Compound, Space group, Case, Method, Remark, Result
α-Al2O3, -, "Cu interstitial defect (Cu_i), minimum-energy configuration at every charge state", r2SCAN, the supercell may bias an open shell's anisotropy; not checked against measurements, "lowest principal value of the elastic dipole (positive if it expands the crystal) (charge +2, Fermi level at the valence band top) 6.8 eV; middle principal value of the elastic dipole (positive if it expands the crystal) (charge +2, Fermi level at the valence band top) 10.7 eV; highest principal value of the elastic dipole (positive if it expands the crystal) (charge +2, Fermi level at the valence band top) 38.8 eV"
monoclinic HfO2, -, "W interstitial defect (W_i), at the global minimum of its migration energy profile", PBEsol, a rival form or path lies close; not checked against measurements, "lowest principal value of the elastic dipole (positive if it expands the crystal) (charge +2, Fermi level at the valence band top) 7.5 eV; middle principal value of the elastic dipole (positive if it expands the crystal) (charge +2, Fermi level at the valence band top) 18.5 eV; highest principal value of the elastic dipole (positive if it expands the crystal) (charge +2, Fermi level at the valence band top) 22.2 eV"
Si, -, "Sn interstitial defect (Sn_i), at the global minimum of its migration energy profile", PBEsol, the same calculation in r2SCAN missed its lab check, "lowest principal value of the elastic dipole (positive if it expands the crystal) (charge +2, Fermi level at the valence band top) 12.0 eV; middle principal value of the elastic dipole (positive if it expands the crystal) (charge +2, Fermi level at the valence band top) 14.0 eV; highest principal value of the elastic dipole (positive if it expands the crystal) (charge +2, Fermi level at the valence band top) 14.3 eV"
4H-SiC, -, "C–O complex (C_i–O_i), minimum-energy configuration at every charge state", r2SCAN, not checked against measurements, "lowest principal value of the elastic dipole (positive if it expands the crystal) (charge +1, Fermi level at the valence band top) 10.4 eV; middle principal value of the elastic dipole (positive if it expands the crystal) (charge +1, Fermi level at the valence band top) 16.5 eV; highest principal value of the elastic dipole (positive if it expands the crystal) (charge +1, Fermi level at the valence band top) 52.9 eV"
GaN, -, "Al–vacancy complex (Al_Ga–V_Ga), at the global minimum of its migration energy profile", HSE06, a rival form or path lies close; not checked against measurements, "lowest principal value of the elastic dipole (positive if it expands the crystal) (charge -3, Fermi level at the valence band top) 2.2 eV; middle principal value of the elastic dipole (positive if it expands the crystal) (charge -3, Fermi level at the valence band top) 2.4 eV; highest principal value of the elastic dipole (positive if it expands the crystal) (charge -3, Fermi level at the valence band top) 7.0 eV"
AlN, -, "N–N complex (N_i–N_i), minimum-energy configuration at every charge state", DD-r²SCAN, not checked against measurements, lowest principal value of the elastic dipole (positive if it expands the crystal) (charge 0) 16.4 eV; middle principal value of the elastic dipole (positive if it expands the crystal) (charge 0) 20.1 eV; highest principal value of the elastic dipole (positive if it expands the crystal) (charge 0) 36.7 eV
InGaZnO4, P2/m, "Se replacing O (Se_O), cation-ordered structure, lowest-energy configuration for each charge state", HSE06, not checked against measurements, "lowest principal value of the elastic dipole (positive if it expands the crystal) (charge +2, Fermi level at the valence band top) 16.1 eV; middle principal value of the elastic dipole (positive if it expands the crystal) (charge +2, Fermi level at the valence band top) 19.2 eV; highest principal value of the elastic dipole (positive if it expands the crystal) (charge +2, Fermi level at the valence band top) 35.2 eV"
β-Si3N4, P63/m, "La interstitial defect (La_i), at the global minimum of its migration energy profile", r2SCAN, not checked against measurements, "lowest principal value of the elastic dipole (positive if it expands the crystal) (charge +3, Fermi level at the valence band top) -2.5 eV; middle principal value of the elastic dipole (positive if it expands the crystal) (charge +3, Fermi level at the valence band top) 22.8 eV; highest principal value of the elastic dipole (positive if it expands the crystal) (charge +3, Fermi level at the valence band top) 22.8 eV"
wurtzite BeO, P63mc, "O-site vacancy (V_O), minimum-energy configuration at every charge state", HSE06, not checked against measurements, lowest principal value of the elastic dipole (positive if it expands the crystal) (charge 0) -3.0 eV; middle principal value of the elastic dipole (positive if it expands the crystal) (charge 0) -2.6 eV; highest principal value of the elastic dipole (positive if it expands the crystal) (charge 0) -2.6 eV
sinoite (Si2N2O), -, "N-site vacancy (V_N), minimum-energy configuration at every charge state", DD-r²SCAN, the same atoms are lower as another defect; the supercell may bias an open shell's anisotropy; not checked against measurements, lowest principal value of the elastic dipole (positive if it expands the crystal) (charge 0) -15.2 eV; middle principal value of the elastic dipole (positive if it expands the crystal) (charge 0) -0.6 eV; highest principal value of the elastic dipole (positive if it expands the crystal) (charge 0) 4.3 eV
m-ZrO2, -, "Fe replacing Zr (Fe_Zr), minimum-energy configuration at every charge state", DD-r²SCAN, the supercell may bias an open shell's anisotropy; not checked against measurements, "lowest principal value of the elastic dipole (positive if it expands the crystal) (charge -2, Fermi level at the valence band top) -0.9 eV; middle principal value of the elastic dipole (positive if it expands the crystal) (charge -2, Fermi level at the valence band top) 0.4 eV; highest principal value of the elastic dipole (positive if it expands the crystal) (charge -2, Fermi level at the valence band top) 8.9 eV"
MgO, Fm-3m, "Li on Mg's site next to a vacancy of O, in its lowest form at each charge", DD-r²SCAN, not checked against measurements, "lowest principal value of the elastic dipole (positive if it expands the crystal) (charge +1, Fermi level at the valence band top) 1.3 eV; middle principal value of the elastic dipole (positive if it expands the crystal) (charge +1, Fermi level at the valence band top) 3.7 eV; highest principal value of the elastic dipole (positive if it expands the crystal) (charge +1, Fermi level at the valence band top) 3.7 eV"
BN, F-43m, "vanadium (V, which isn't a vacancy) on B's site, in its lowest form at each charge", HSE06, not checked against measurements, "lowest principal value of the elastic dipole (positive if it expands the crystal) (charge -1, Fermi level at the valence band top) 28.9 eV; middle principal value of the elastic dipole (positive if it expands the crystal) (charge -1, Fermi level at the valence band top) 28.9 eV; highest principal value of the elastic dipole (positive if it expands the crystal) (charge -1, Fermi level at the valence band top) 34.6 eV"
low quartz (SiO2), -, "Sc replacing Si (Sc_Si), minimum-energy configuration at every charge state", HSEsol, the supercell may bias an open shell's anisotropy; not checked against measurements, lowest principal value of the elastic dipole (positive if it expands the crystal) (charge 0) 1.0 eV; middle principal value of the elastic dipole (positive if it expands the crystal) (charge 0) 1.8 eV; highest principal value of the elastic dipole (positive if it expands the crystal) (charge 0) 9.7 eV
β-Ga2O3, C2/m, "Pb on Ga's site, in its lowest form at each charge", HSE06, not checked against measurements, "lowest principal value of the elastic dipole (positive if it expands the crystal) (charge -1, Fermi level at the valence band top) 20.2 eV; middle principal value of the elastic dipole (positive if it expands the crystal) (charge -1, Fermi level at the valence band top) 21.5 eV; highest principal value of the elastic dipole (positive if it expands the crystal) (charge -1, Fermi level at the valence band top) 26.3 eV"
HfZrO4, Pc, "Cu interstitial defect (Cu_i), ordered alloy, lowest-energy configuration along the migration path", PBEsol, a rival form or path lies close; not checked against measurements, "lowest principal value of the elastic dipole (positive if it expands the crystal) (charge +1, Fermi level at the valence band top) 8.9 eV; middle principal value of the elastic dipole (positive if it expands the crystal) (charge +1, Fermi level at the valence band top) 9.9 eV; highest principal value of the elastic dipole (positive if it expands the crystal) (charge +1, Fermi level at the valence band top) 14.8 eV"
wurtzite ZnO, P63mc, "F on O's site next to a vacancy of Zn, in its lowest form at each charge", HSE06, not checked against measurements, lowest principal value of the elastic dipole (positive if it expands the crystal) (charge 0) 4.3 eV; middle principal value of the elastic dipole (positive if it expands the crystal) (charge 0) 4.6 eV; highest principal value of the elastic dipole (positive if it expands the crystal) (charge 0) 6.0 eV